Simulation summary

- C6H14ClNO6 [P2_1, No. 4]: r2SCAN+rVV10 electron effective mass m* 15.00 m0
- C9H16N2O4S [P21]: r2SCAN+rVV10 electron effective mass m* 8.40 m0
- CaCTeO5 [Pbca, No. 61]: r2SCAN electron effective mass m* 1.90 m0
- lithium hafnium iridium oxide Li4HfIrO6 [C2, No. 5]: r2SCAN electron effective mass m* 8.60 m0
- CaSc2S4 [Fd-3m]: r2SCAN electron effective mass m* 0.71 m0
- Rb2Dy2US6 [C2/m]: r2SCAN+rVV10 electron effective mass m* 27.00 m0
- InBr2F [Immm]: r2SCAN+rVV10 electron effective mass m* 0.33 m0
- MgCr2V2S8 [Imm2]: r2SCAN electron effective mass m* 3.50 m0
- BaBi2O4 [R-3m]: r2SCAN+rVV10 electron effective mass m* 1.90 m0
- Cs2SbAs [Imm2]: r2SCAN+rVV10 electron effective mass m* 0.27 m0
- sodium calcium lead fluoride Na2CaPbF6 [R3, No. 146]: r2SCAN electron effective mass m* 1.00 m0
- Ag2CuPO4 [P1]: r2SCAN electron effective mass m* 0.90 m0